Calculated properties

formula & system & functional & remark & result \\
\hline
cluster of 4 In atoms on Cu(100) & most favorable lying-down configuration & r²SCAN+rVV10 & - & minimum In-In interatomic distance in the cluster 3.43 angstrom; d_min(Cu_surf) 2.69 angstrom; cluster charge by Bader (QTAIM) partitioning 0.98 e; Σm_Hirshfeld over the cluster atoms (spin only) 0.0 μB; E_adh (vs. isolated cluster at its as-adsorbed geometry, positive if bound) 8.48 eV \\
3-atom In cluster on TiN(111) terminated by a complete O layer at the positions of the next N layer & energetically best mounded or standing shape & r²SCAN+rVV10 & an idealized termination & minimum In-In interatomic distance in the cluster 3.10 angstrom; d_min(O_surf) 2.19 angstrom; cluster charge by Bader (QTAIM) partitioning 2.14 e; Σm_Hirshfeld over the cluster atoms (spin only) 0.0 μB; E_adh (vs. isolated cluster at its as-adsorbed geometry, positive if bound) 3.47 eV \\